First-principles data

crystal & space group & system & functional & result \\
\hline
Sc3In2N5 & Immm & - & MACE-MPA-0 (machine-learned potential) & volume 12.0 Å³ per atom \\
CaGa4O7 & C2/c, monoclinic & - & DFT (PBE) & lattice constant a 13.29 Å; lattice constant b 9.233 Å; lattice constant c 5.688 Å \\
FeCoMn2 & F-43m, cubic & - & LDA (VWN) & net moment 1.67 μB per atom \\
HfTi3N4 & Pmmm, orthorhombic & neutral v_N defect (site 2 of 3), 32-atom supercell, referenced to the pure elements & PET-MAD-S 1.6 (machine-learned potential) & defect formation energy 2.93 eV \\
Cd6SSe3Te2 & P3m1 & - & DFT (PBEsol) & shear modulus (Hill average) 13.97 GPa; Young's modulus (Hill average) 38.25 GPa; elastic constant C11 67.91 GPa; elastic constant C12 41.46 GPa; elastic constant C13 35.13 GPa \\
Ti2Nb5 & C2/m, monoclinic & (1 1 0) slab, 13.5 Å thick film & PET-OMAD-S (machine-learned potential) & surface energy 2.12 J/m² \\
Li2PdGa & F-43m, cubic & (1 1 0) slab, 10.6 Å thick film & DFT (PBEsol) & mean distance to the nearest neighbour 2.532 Å; distance between the film's outermost nuclei 9.152 Å; shortest distance between two atoms 2.474 Å \\
CuH & P63mc & neutral Cu vacancy, 48-atom cell, Cu-rich & MACE-MPA-0 (machine-learned potential) & defect formation energy -0.21 eV \\